DFT-r2SCAN predicts that hexagonal Mg2AuAl3 (P63/mmc) has a V/N of 18 Å3/atom.
DFT-r2SCAN predicts that tetragonal Ti2CN (I41/amd) has a V/N of 10 Å3/atom.
r2SCAN+rVV10 gives monoclinic Li11Si6As5Te22 (C2) a V/N of 27 Å3/atom.
DFT-r2SCAN predicts that cubic KScPb (F-43m) has a V/N of 36 Å3/atom.